First-principles data

Q: What does r2SCAN+rVV10 give for the reaction Ru(C6H6)(chd) → Ru(C6H6)* + chd (Ru(C6H6)(chd) = (benzene)(1,3-cyclohexadiene)ruthenium) on amorphous Si3N4 with 4.3 NH2 and 4.3 NH per nm² (1.16 nm² cell) (remark: not checked against measurements; its edge-sharing tetrahedra may be unusually reactive; one patch of a glass that a learned potential made; the slab has a lower form)?
A: The reaction energy (from the separated reactants to the separated products) is 1.78 eV.